Task: estimate the LDA result for tetragonal RbNa₂ReO₄ in I-4.
Answer: volume 15.7 Å³/atom

Task: estimate the HSE06 result for monoclinic Sr₅N₂S₂ in C2/m.
Answer: volume 25.1 Å³/atom

Task: estimate the PET-OMAD-S (machine-learned potential) result for monoclinic In₄Ga₂SbP₅ in C2.
Answer: volume 24.9 Å³/atom

Q: What does PBEsol give for monoclinic TaNbGe₄ in C2/m?
A: The volume is 15.9 Å³/atom.

Task: estimate the PBEsol result for rhombohedral BaSb₂B₂O₇ in R32.
Answer: volume 13.7 Å³/atom

Task: estimate the r2SCAN result for rhombohedral CoNi₃ in R-3m.
Answer: volume 10.6 Å³/atom

Task: estimate the AM05 result for spinel tin nitride.
Answer: volume 13.2 Å³/atom

Task: estimate the HSE06+D3 result for ZrBr2I2 in C2/c.
Answer: volume 39.3 Å³/atom